First-principles data

## Mg-substituted AlP (F-43m, 3.12% Mg occupancy on the Al site, 7.6×10²⁰ cm⁻³), periodically repeated neutral dopants, lattice constants fixed at the undoped r2SCAN values, no SOC
TASK on r2SCAN geometries results
remark: not checked against measurements
Fermi level position below the valence band maximum: 0.109 eV
CBM position above EF: 2.566 eV

## SiH3SiH2SiH2 on EtCp-covered Ni/Si-terminated NiSi(111) (1.9 EtCp per nm²), slab cell with a surface area of 1.54 nm²
optB88-vdW//rev-vdW-DF2 results
remark: the same calculation in rev-vdW-DF2 missed its lab check on clean surfaces
formation energy with SiH4(g) and H2(g) as reference states: -1.18 eV

## F-terminated bixbyite In2O3(111) (3.4 F nm⁻²), reaction In* + PEt3(g) → In(PEt3)* at a top In atom (originally bonded to 3 O and 3 F), 1.78 nm² slab cell
RPBE//r2SCAN+rVV10 results
remark: not checked against measurements; a state may be metastable
ligand-uptake reaction energy: 0.20 eV

## amorphous HfO2 with 6.7 OH per nm², band of the symmetric Hf-O stretch of OH bonded to two Hf (2 modes per cell) at the reacting site after the step O-H* + HfCl4 → O-HfCl3* + HCl, 1.2 nm² cell
r2SCAN+rVV10 results
remark: one small patch, and a learned potential made the glass; the product may have lower forms; less sure, as it couples to atoms that were held
relative weight of the specified vibration in the band: 80 %

## wurtzite AlN(0001) thin-film capacitor with its top and bottom Pt(111) electrodes shorted together, 8 cation planes thick, fcc Pt strained to fit the film, abrupt single-domain model, with 2/3 N added for each outermost cation at its top interface, polarized toward the top interface, planes counted from the interface that the polarization points away from
r2SCAN+rVV10 results
remark: not checked against measurements; an electrode reconstructed
g(EF) for cation layer 7: 0.00077 per eV per cation
g(EF) for cation layer 8: 0.0055 per eV per cation

## Ga-site vacancy close to the Al2SiO5/GaN(0001) interface, 4.1 Å into the GaN from interface 2 (N-face (000-1) GaN against Al2SiO5), site bonded to 4 N
HSE06 hybrid DFT results
remark: one site in one model; the defect moves or rebonds away from this site; this method missed its lab check
isotropic part of the 14N hyperfine tensor at the atom with the largest spin, charge state +2: 55.4 MHz

## reaction Si3H8* → SiH3SiH2* + SiH3* on Si-terminated C54-TiSi2(111) precovered with 3.9 (Cp) per nm², slab cell with a surface area of 1.82 nm²
harmonic transition-state theory on optB88-vdW//rev-vdW-DF2 results
remark: the same calculation in rev-vdW-DF2 missed its lab check on clean surfaces' barriers; it may split as it lands; the layer has a lower arrangement that the search missed; the saddle has no imaginary mode on a rigid slab; the layer rearranges into a higher form than its reference, and a lower one may exist; DFT didn't follow the whole path
base-10 logarithm of the forward reaction rate constant in s⁻¹ at 200 °C: -15.7
base-10 logarithm of the forward reaction rate constant in s⁻¹ at 300 °C: -11.3
base-10 logarithm of the forward reaction rate constant in s⁻¹ at 400 °C: -8.2

## a single Ge adatom on monolayer WS2
r2SCAN+rVV10 results
adatom–S bond length (shortest) at the most stable site: 2.32 Å
adatom z coordinate at its ground-state site, with the clean surface's topmost atom at z = 0: 2.31 Å
Bader charge at the most stable site: 0.24 e
abs(μ_spin) on the adatom (Hirshfeld, lowest site): 1.36 Bohr magnetons

## 4H-silicon carbide (space group P63mc, #186), nearest-neighbor Ga(Si)–Ga(Si) pair, most stable geometry for each charge state
HSE06 hybrid DFT results
remark: the spin is unsure; not checked against measurements
defect level E(0/-1) − Ev, hydrostatic strain with ΔV/V₀ = -1.5%: 0.362 eV
defect level E(0/-1) − Ev, hydrostatic strain with ΔV/V₀ = +1.5%: 0.347 eV
ε(0/-1) − E_VBM at -2% biaxial (001) strain: 0.378 eV
ε(0/-1) − E_VBM at +2% biaxial (001) strain: 0.185 eV
CTL (0/-1) from the valence band edge at -1% strain, [100] uniaxial loading, most favourable orientation: 0.361 eV
CTL (0/-1) from the valence band edge at +1% strain, [100] uniaxial loading, most favourable orientation: 0.335 eV

## iridium oxide (space group P42/mnm, #136), Cl diffusing interstitially, kick-out configuration with Cl in place of O at the energy minimum, transport along the fastest axis [001]
r2SCAN + harmonic transition-state theory results
remark: not checked against measurements; one saddle of the network is mostly a move of host atoms, with an assumed prefactor; an unconverged hop may be higher; a lower path may have been missed; most of the impurity would be trapped at vacancies, so a measured diffusivity would be lower; reaching this path from the most stable site may cost more
log10 of the diffusion coefficient in m²/s at 100 °C: -16.2
log10 of the diffusion coefficient in m²/s at 400 °C: -12.3
log10 of the diffusion coefficient in m²/s at 800 °C: -10.6
apparent activation energy of the diffusion coefficient at 400 °C: 0.63 eV
log10 D0 (D0 in m²/s, T = 400 °C): -7.6

## aqueous cleavage of the Si-N bond of Si(OSi(OH)3)(OH)2-NHSiH3 (a cluster model of nitride with silica on it) by water (helped by NH3), 3 extra explicit H2O, [etchant] = 1 M, associative pathway
ωB97M-V/C-PCM//B3LYP-D4 results
remark: this method missed its lab check; ωB97M-V's Si-N barriers are far below those from measured etch rates
Δ‡G at 25 °C (greatest increase from the reactants or any preceding local minimum): 59.6 kJ mol⁻¹
log₁₀(k_TST/s⁻¹) per bond (25 °C, [etchant] = 1 M): 2.3

## Nb4N3 (space group I4/mmm, #139), solute K atoms, chemical-potential range limited by precipitation of the pure elements or by vacancies forming spontaneously, without other compounds as competing phases
PBEsol on r2SCAN geometries results
remark: the same calculation in r2SCAN missed its lab check; this route is in doubt
activation energy for Nb-vacancy-mediated diffusion at equilibrium under Nb-rich conditions, referenced to the most stable site: 5.66 eV
Q (V_Nb mechanism, equilibrium, N-rich, from the most stable site): 3.62 eV